First-principles data

| formula | symmetry | theory | remark | magnetic moment per atom [μB per atom] |
|---|---|---|---|---|
| MnCo2Al4 | I4/mmm | DFT-r2SCAN | - | 0.2 |
| Sr2AuN | Cmcm | DFT-r2SCAN | - | 0.0 |
| Hf2Al3 | Fdd2 | DFT-r2SCAN | - | 0.0 |
| SrZr(BO3)2 | R-3 | DFT-r2SCAN | - | 0.0 |
| Sr2NBr | R-3m | DFT-r2SCAN | - | 0.0 |
| CaCoF6 | P-1 | r²SCAN+U | the magnetic order is undecided | 0.0 |
| ZrTiSe4 | P2/m | r²SCAN+rVV10 | - | 0.0 |
| rutile titanium(IV) oxide | P4_2/mnm | r²SCAN+U+rVV10 | - | 0.0 |
| MnCoAl5 | Cmcm | DFT-PBEsol | - | 0.0 |
| montebrasite (LiAl(PO4)(OH)) | - | DFT-r2SCAN | - | 0.0 |
| Ba2SnS4 | P2_1/c | r²SCAN+rVV10 | - | 0.0 |
| Ca2Au2Al | C2/c | DFT-r2SCAN | - | 0.0 |
| orthorhombic inverse perovskite Sr3SiO | - | DFT-r2SCAN | - | 0.0 |
| LaPdPt3B | P6/mmm | DFT-r2SCAN | - | 0.0 |
| Cu2CdSiTeS3 | Cm | DFT-r2SCAN | - | 0.0 |
| chalcopyrite lithium indium ditelluride | I-42d | r²SCAN+rVV10 | - | 0.0 |
| silicon(IV) fluoride | I-43m | r²SCAN+rVV10 | - | 0.0 |
| MgSbF5 | P2_1/c | DFT-r2SCAN | - | 0.0 |
| TlAuS2 | P4/mbm | DFT-HSE06 | - | 0.0 |
| Li2B2O4(OH)4 | P2_1/c | r²SCAN+rVV10 | - | 0.0 |
| diindium trisulfide | R-3c | DFT-r2SCAN | - | 0.0 |
| CaSbO2Cl | P2_1/m | r²SCAN+rVV10 | - | 0.0 |
| bridgmanite (magnesium metasilicate) | - | DFT-r2SCAN | - | 0.0 |
| Sc4FeAl3 | P4/mmm | DFT-r2SCAN | the magnetic order is undecided | 0.1 |